Simulation summary

PBEsol at r2SCAN's lattice predicts that the N_C-Al_C complex in cubic diamond (carbon) (charge -2, Cs symmetry) has a mean distance from N to 2 C neighbours (for the defect's N, 96-site cell, one k-point) of 1.355 Å.